Crystal  System  Theory  Remark  Result
hydroxylated wurtzite ZnO(0001), with 5.6 bridging OH per nm²  surface O atom (bonded to 2 H and Zn; donating an H bond to O; 0.6 Å above the adsorbate-free surface's top heavy atom) beside reacted trisilylamine (split into H8NSi3 (on O and Zn) and H (on Zn)), coverage 0.92 per nm²  HSE06 ΔSCF on r2SCAN+rVV10 geometries  its lab check passed, but had no case like this; the slab has an unscreened polarization field; the slab's own field lowers the top's lines by roughly 0.2 eV against the substrate's; other products may be lower  core-level O 1s binding energy (from the vacuum level of the adsorbate-free surface, calibrated to one measured line) 536.51 eV; core-level O 1s binding-energy shift (relative to the substrate's own line) 3.39 eV
clean (001) face of ZrO2 in the monoclinic phase  surface O atom (bonded to 2 Zr, and to Mo of the adsorbate; 0.4 Å above the adsorbate-free surface's top heavy atom; one of 2 alike) beside reacted MoO2Cl2 (split into ClMoO2 (on O and Zr) and Cl (on Zr)), θ = 0.93 nm⁻²  PBEsol ΔSCF on r2SCAN+rVV10 geometries  its lab check passed, but had no case like this; the surface is metastable, as it has a lower form; other products may be lower  core-level O 1s binding energy (from the vacuum level of the adsorbate-free surface, calibrated to one measured line) 536.08 eV; core-level O 1s binding-energy shift (relative to the substrate's own line) 0.27 eV
bare monoclinic HfO2(-111)  surface O atom (bonded to 2 Hf, and to Si of the adsorbate; level with the adsorbate-free surface's top heavy atom) beside intact adsorbed SiH4, coverage 0.76 per nm²  r2SCAN ΔSCF on r2SCAN+rVV10 geometries  its lab check passed, but had no case like this; at best metastable, as a reacted form is lower  core-level O 1s binding energy (from the vacuum level of the adsorbate-free surface, calibrated to one measured line) 535.37 eV; core-level O 1s binding-energy shift (relative to the substrate's own line) -0.12 eV; initial-state part of the O 1s shift (relative to the substrate's own line) -0.55 eV; final-state (screening) part of the O 1s shift (relative to the substrate's own line) 0.43 eV
amorphous Ta2O5 surface at a coverage of 4.7 OH per nm²  surface O atom (bonded to H and Ta, and to Al of the adsorbate; 0.8 Å below the adsorbate-free surface's top heavy atom; one of 2 alike) beside the adsorbed product of the step O-H* + AlMe2Cl → O-AlMeCl* + CH4, θ = 0.79 nm⁻²  PBEsol ΔSCF on r2SCAN+rVV10 geometries  its lab check passed, but had no case like this; one small patch, and a learned potential made the glass; the surface is metastable, as it has a lower form; the product may have lower forms  core-level O 1s binding energy (from the vacuum level of the adsorbate-free surface, calibrated to one measured line) 536.73 eV; core-level O 1s binding-energy shift (relative to the substrate's own line) 1.39 eV